Computed values

O/Ru(10-10) at a coverage of 6.5 atoms/nm², recoil ejection of O from the surface, O recoil perpendicular to and away from the surface, outermost site, 3 O–Ru surface bonds, cell area 0.92 nm², 0 K by PBEsol on r²SCAN geometries (remark: the same calculation in r2SCAN missed its lab check on differences between elements' cohesive energies) -> single-point removal energy of neutral O with no geometry optimization 6.26 eV
initially bare Si(100), with buckled dimers (p(2×2)), then modified (added H: 10.2 per nm²), recoil ejection of H from the surface, kick along the outward normal to the H atom, which has 1 H-Si bond to the surface and is outermost, 1.18 nm² cell at 0 K by r2SCAN (remark: this method missed its lab check on differences between elements' cohesive energies) -> single-point removal energy of neutral H with no geometry optimization 3.50 eV
ML MoS2:F (F in place of S, 2.9 per nm²), recoil ejection of MoF from the surface, MoF with its bridging ligands kicked collectively along the outward normal, 3 Mo–S + 2 Mo–F + 1 F–Mo bonds to the surface, Mo depth 1.51 Å below the top atom, cell area 1.40 nm², 0 K by r2SCAN (remark: not checked against measurements) -> energy to remove a neutral MoF fragment to infinity without any relaxation 8.27 eV
bare (0001) surface of α-Al2O3, recoil ejection of O from the surface, recoil of an O lying 0.14 Å below the topmost atom (3 O-Al bonds to the surface) at 50° to the outward normal, random open azimuth, 1.37 nm² supercell at 0 K by r2SCAN (remark: not checked against measurements) -> single-point removal energy of neutral O with no geometry optimization 9.41 eV
reconstructed clean monoclinic HfO2(001) in which each replaced O then gave way to 2 Br, at 0.9 per nm², recoil ejection of Br from the surface, PKA: Br with 3 Br–Hf bonds to the surface, depth from topmost atom: 0.69 Å, direction: outward normal, cell: 1.06 nm², temperature: 0 K by r²SCAN+rVV10 on r²SCAN geometries (remark: not checked against measurements) -> single-point removal energy of neutral Br with no geometry optimization 5.71 eV
Cl/Cu(110) at a coverage of 8.4 atoms/nm², recoil ejection of Cl from the surface, PKA: Cl with 3 Cl–Cu bonds to the surface, depth from topmost atom: 0.41 Å, direction: outward normal, cell: 0.72 nm², temperature: 0 K by RPBE on r²SCAN geometries (remark: the same calculation in r2SCAN missed its lab check on differences between elements' cohesive energies) -> single-point removal energy of neutral Cl with no geometry optimization 2.49 eV
bare In0.5Ga0.5As(110), recoil ejection of In from the surface, kick 25° from the outward normal at a random open azimuth to the In atom, which has 3 In-As bonds to the surface and lies 0.71 Å below the highest atom, 1.46 nm² cell at 0 K by HSE06 on r²SCAN geometries (remark: not checked against measurements) -> single-point removal energy of neutral In with no geometry optimization 5.30 eV
H/Si0.5Ge0.5(100)-(2×1) at a coverage of 1 H per dimer atom, recoil ejection of SiH from the surface, kick along the outward normal to the group SiH as a whole, which has 2 Si-Ge and 1 Si-Si bonds to the surface and whose Si lies 1.50 Å below the highest atom, 1.22 nm² cell at 0 K by PBEsol on r²SCAN geometries (remark: not checked against measurements) -> energy to remove a neutral SiH fragment to infinity without any relaxation 6.77 eV
bare 4H-SiC(11-20), recoil ejection of C from the surface, PKA: C with 4 C–Si bonds to the surface, depth from topmost atom: 1.56 Å, direction: outward normal, cell: 1.07 nm², temperature: 0 K by RPBE on r²SCAN geometries (remark: not checked against measurements) -> single-point removal energy of neutral C with no geometry optimization 11.00 eV
initially bare W(110), then modified (added F: 1.2 per nm²), recoil ejection of WF from the surface, kick along the outward normal to the group WF as a whole with ligands that it shared with its neighbours, which has 10 W-W and 1 F-W bonds to the surface and whose W lies 1.62 Å below the highest atom, 0.85 nm² cell at 0 K by PBEsol on r²SCAN geometries (remark: the same calculation in r2SCAN missed its lab check on differences between elements' cohesive energies) -> energy to remove a neutral WF fragment to infinity without any relaxation 11.39 eV
initially bare MgO(100), then modified (O replaced by 2 F: 0.7 per nm²), recoil ejection of MgF2 from the surface, kick along the outward normal to the group MgF2 as a whole with ligands that it shared with its neighbours, which has 4 Mg-O and 5 F-Mg bonds to the surface and whose Mg lies 1.41 Å below the highest atom, 1.41 nm² cell at 0 K by PBEsol on r²SCAN geometries (remark: not checked against measurements) -> energy to remove a neutral MgF2 fragment to infinity without any relaxation 12.95 eV
amorphous Si2N2O with 1.7 NH2, 3.4 OH and 3.4 NH per nm², recoil ejection of Si(NH2) from the surface, outward normal recoil direction for the entire Si(NH2) unit, held by 2 Si-O and 1 Si-N bonds to the surface, Si 2.33 Å below the uppermost atom, 1.18 nm² slab at 0 K by r²SCAN+rVV10 on r²SCAN geometries (remark: not checked against measurements; a learned potential made the glass) -> energy to remove a neutral Si(NH2) fragment to infinity without any relaxation 14.61 eV
Br/Al(110) at a coverage of 17.8 atoms/nm², recoil ejection of Br from the surface, primary knock-on atom Br in the topmost position, 1 Br–Al bond to the slab, directed along the normal toward vacuum, 0.90 nm² cell, 0 K by r²SCAN+rVV10 on r²SCAN geometries (remark: the same calculation in r2SCAN missed its lab check on differences between elements' cohesive energies) -> single-point removal energy of neutral Br with no geometry optimization 4.04 eV
fluorinated cubic bixbyite Y2O3(111) with 3.1 bridging F/nm², recoil ejection of O from the surface, PKA: O with 3 O–Y bonds to the surface, depth from topmost atom: 0.55 Å, direction: outward normal, cell: 1.94 nm², temperature: 0 K by r2SCAN (remark: not checked against measurements) -> single-point removal energy of neutral O with no geometry optimization 9.63 eV
self-standing graphene sheet, recoil ejection of C from the surface, impulse to the outermost C atom at 25° from the outward normal along a random open azimuth, 3 C–C bonds to the surface, 3.91 nm² surface cell at 0 K by r²SCAN+rVV10 on r²SCAN geometries (remark: the same calculation in r2SCAN missed its lab check on differences between elements' cohesive energies; may be of another electronic state than r2SCAN's) -> single-point removal energy of neutral C with no geometry optimization 15.54 eV
(10-10) surface of β-phase Si3N4, originally clean, then O-substituted (2 N replaced by 3 O, 0.8 per nm²), recoil ejection of SiO from the surface, outward kick normal to the surface on all of SiO including shared ligands, 3 Si-N and 1 O-Si bonds to the surface, Si 1.21 Å below the highest atom, A = 1.32 nm², T = 0 K by r2SCAN (remark: not checked against measurements) -> energy to remove a neutral SiO fragment to infinity without any relaxation 12.02 eV
a-SiO2 with an areal Si-CH3 density of 4.1 per nm², recoil ejection of Si(CH3) from the surface, outward momentum normal to the surface imparted to the entire Si(CH3) moiety, attached via 3 Si–O bonds with its Si lying 2.25 Å beneath the topmost atom, 1.45 nm² simulation cell, 0 K by r²SCAN+rVV10 on r²SCAN geometries (remark: not checked against measurements; a learned potential made the glass) -> energy to remove a neutral Si(CH3) fragment to infinity without any relaxation 15.59 eV
initially bare TiN(100), then modified (added H: 11.2 per nm²), recoil ejection of TiH from the surface, kick along the outward normal to the group TiH as a whole, which has 4 Ti-N and 1 Ti-H bonds to the surface and whose Ti lies 2.67 Å below the highest atom, 0.71 nm² cell at 0 K by RPBE on r²SCAN geometries (remark: not checked against measurements) -> energy to remove a neutral TiH fragment to infinity without any relaxation 7.28 eV
initially bare Mo(110), then modified (added H: 14.3 per nm²), recoil ejection of Mo from the surface, kick along the outward normal to the Mo atom, which has 10 Mo-Mo and 3 Mo-H bonds to the surface and lies 1.08 Å below the highest atom, 0.84 nm² cell at 0 K by r2SCAN (remark: this method missed its lab check on differences between elements' cohesive energies) -> single-point removal energy of neutral Mo with no geometry optimization 7.87 eV
chlorinated rutile TiO2(110), with 2.6 terminal Cl and 2.6 bridging Cl per nm², recoil ejection of Cl from the surface, primary knock-on atom Cl in the topmost position, 1 Cl–Ti bond to the slab, directed along the normal toward vacuum, 1.15 nm² cell, 0 K by RPBE on r²SCAN geometries (remark: not checked against measurements) -> single-point removal energy of neutral Cl with no geometry optimization 3.75 eV
unsupported ML h-BN, recoil ejection of B from the surface, highest-lying B (3 B-N bonds to the surface) kicked 50° from the outward normal at a random open azimuth, 4.06 nm² in-plane cell, 0 K by HSE06 on r²SCAN geometries (remark: not checked against measurements) -> single-point removal energy of neutral B with no geometry optimization 17.37 eV
wz-ZnO(10-10) surface, modified from bare by replacing O with 2 F (4.5 nm⁻²), recoil ejection of ZnF from the surface, ZnF with its bridging ligands kicked collectively along the outward normal, 1 Zn–O + 4 Zn–F + 1 F–Zn bonds to the surface, Zn depth 0.88 Å below the top atom, cell area 1.34 nm², 0 K by PBEsol on r²SCAN geometries (remark: not checked against measurements) -> energy to remove a neutral ZnF fragment to infinity without any relaxation 7.79 eV
Ir(111), with a quarter layer of O in fcc hollows (2×2), recoil ejection of IrO from the surface, kick along the outward normal to the group IrO as a whole with ligands that it shared with its neighbours, which has 9 Ir-Ir and 2 O-Ir bonds to the surface and whose Ir lies 1.22 Å below the highest atom, 1.02 nm² cell at 0 K by r2SCAN (remark: this method missed its lab check on differences between elements' cohesive energies) -> energy to remove a neutral IrO fragment to infinity without any relaxation 10.00 eV
clean amorphous InGaZnO4 after addition of HCl at 6.0 nm⁻², recoil ejection of Cl from the surface, Cl coordinated to 1 Zn of the surface, topmost atom 0.59 Å higher, Cl kicked straight out along the normal, lateral cell area 1.16 nm², 0 K by PBEsol on r²SCAN geometries (remark: not checked against measurements; a learned potential made the glass) -> single-point removal energy of neutral Cl with no geometry optimization 4.71 eV